First-principles data

Compound, Symmetry, Method, Incompressibility [GPa], Elastic shear modulus [GPa], Elastic modulus (E) [GPa]
Ru2Sc3Si3, Cmcm, DFT (r2SCAN), 137, 79, 198